Calculated properties

At the r²SCAN level, WBiK5O4 (C2) (non-spin-polarized) shows an average volume per atom of 27 Å3/atom.

At the r²SCAN level, LaSI (P21/c) shows an E_f of -2.2 eV per atom.